Computed values

Calculations on a substitutional lithium impurity at the vanadium site (Li_V) in CsCl-type VRu (1 of 16 replaced) with r2SCAN-L yield a density of states within about 0.4 eV of the Fermi level of 1.290 states/eV per atom.

Calculations on MnRu3In4Sn4 (space group P4) with BEEF-vdW yield a density of states within about 0.4 eV of the Fermi level of 0.691 states/eV per atom, a spin polarisation near the Fermi level of -8.19 % and a largest spin moment on one atom of 2.843 μB.

Calculations on a neutral iridium-on-tungsten antisite (Ir_W) in W6IrCo (space group Pm-3) (supercell size: 32 atoms) with r2SCAN+rVV10 yield a density of states within about 0.4 eV of the Fermi level of 0.836 states/eV per atom, a spin polarisation near the Fermi level of -7.58 %, a net spin moment of the cell of 9.788 μB and a largest spin moment on one atom of 1.717 μB.

With DFT (PBEsol), we obtain for WMo4Rh5 (space group P4/mmm) a density of states within about 0.4 eV of the Fermi level of 0.630 states/eV per atom.

With rev-vdW-DF2, we obtain for As substituting for Te (next to 3 Hf) in Hf2TaSe4Te2 (space group P3m1) (1 in 8) a density of states within about 0.4 eV of the Fermi level of 0.343 states/eV per atom.

Calculations on a substitutional gallium impurity at the silicon site (Ga_Si) (site 3 of 3) in Ge3Si3C4 (space group C2) (1 of 15 replaced) with GFN1-xTB (tight binding) yield a density of states within about 0.4 eV of the Fermi level of 0.114 states/eV per atom.

Calculations on HfNbCN (space group P3m1) with LAK yield a density of states within about 0.4 eV of the Fermi level of 0.306 states/eV per atom.

With hybrid DFT (HSE06), we obtain for a neutral iridium monovacancy (V_Ir) (13-fold site) in TaIr3Al2 (space group P4/mmm) (supercell size: 24 atoms) a density of states within about 0.4 eV of the Fermi level of 0.264 states/eV per atom.

Calculations on a neutral vanadium-on-aluminum antisite in Zr2VAl3 (space group R-3m) (supercell size: 24 atoms) with r2SCAN+D3(BJ)-ATM+SOC yield a density of states within about 0.4 eV of the Fermi level of 0.858 states/eV per atom.

With DFT (PBEsol), we obtain for Ag3Cu2Al3 (space group R3m) a density of states within about 0.4 eV of the Fermi level of 0.278 states/eV per atom.

Calculations on a neutral antimony-on-calcium antisite (Sb_Ca) in Ca2Pd4InSb3 (space group P-4m2) (supercell size: 30 atoms) with r2SCAN+rVV10+SOC yield a density of states within about 0.4 eV of the Fermi level of 0.439 states/eV per atom.

With DFT (PBEsol), we obtain for a neutral gold monovacancy (V_Au) (6-fold site) in YAu5 (space group F-43m) (supercell size: 24 atoms) a density of states within about 0.4 eV of the Fermi level of 0.433 states/eV per atom.

With DFT (r2SCAN), we obtain for a neutral scandium monovacancy (V_Sc) (16-fold site) in Sc3Ni7P4 (space group C2/m) (supercell size: 28 atoms) a density of states within about 0.4 eV of the Fermi level of 0.579 states/eV per atom.

With HISS, we obtain for BaSr4InAl5 (space group P-6m2) a density of states within about 0.4 eV of the Fermi level of 0.493 states/eV per atom.

With hybrid DFT (HSE06), we obtain for Y8CTe4Se3 (space group R-3m) a density of states within about 0.4 eV of the Fermi level of 0.298 states/eV per atom.

Calculations on La2IrAu3Al4 (space group P-4m2) with DFT (PBEsol) yield a density of states within about 0.4 eV of the Fermi level of 0.590 states/eV per atom.

Calculations on TaNb3Se8 (space group R3m) with r2SCAN+D3(BJ) (remark: doubtful: the cells may differ in a second way, such as a distortion that only some of them made, so their differences needn't come from the stated change) yield a density of states within about 0.4 eV of the Fermi level of 0.637 states/eV per atom and an energy of mixing from TaSe2 and NbSe2 in the R3m structure of -5.711 meV/atom.

Calculations on a substitutional potassium impurity at the barium site (K_Ba) in BaCaPtAl (space group R3m) (1 of 7 replaced) with HSEsol yield a density of states within about 0.4 eV of the Fermi level of 0.696 states/eV per atom.

With DFT (PBEsol), we obtain for a neutral copper monovacancy (V_Cu) (next to 12 Cu) in Cu7Si (space group Fm-3m) (supercell size: 32 atoms) a density of states within about 0.4 eV of the Fermi level of 0.274 states/eV per atom.

Calculations on a neutral sulfur monovacancy (v_S) (site 3 of 4) in Nb2WVS8 (space group Pmm2) (supercell size: 24 atoms) with SCAN+rVV10 yield a density of states within about 0.4 eV of the Fermi level of 0.540 states/eV per atom.

With DFT-LDA, we obtain for a substitutional antimony impurity at the tellurium site (Sb_Te) (site 4 of 5) in Hf2Pt2Se3Te5 (space group Cm) (dopant: Sb, 10%) a density of states within about 0.4 eV of the Fermi level of 0.257 states/eV per atom.

Calculations on AlNbCN (space group P3m1) with DFT-LDA yield a density of states within about 0.4 eV of the Fermi level of 0.169 states/eV per atom.

With DFT (PBEsol), we obtain for a substitutional gallium impurity at the tin site (Ga_Sn) in Zr5AgSn3 (space group P63/mcm) (dopant: Ga, 8.33%) a density of states within about 0.4 eV of the Fermi level of 0.716 states/eV per atom.

Calculations on Zn substituting for Si in ZrNi2Si2 (space group I4/mmm) (1 in 10) with DFT (r2SCAN) yield a density of states within about 0.4 eV of the Fermi level of 0.616 states/eV per atom.